With r²SCAN+rVV10, we obtain for an F atom (in F5Mo; bonded to Mo) of the adsorbed product of the step MoF6 → MoF5* + F* on bare Rh(111) (coverage 1.01 per nm²) (remark: the product may have lower forms) a bond length F-Mo of 1.84 Å and a height above the adsorbate-free surface's top heavy atom of 3.6 Å.